First-principles data

Compound	Space group	Method	Density of electronic states g(E) within roughly 0.2 eV on either side of the Fermi level [states/eV per atom]
IrCu7	Fm-3m	PBEsol+SOC	0.456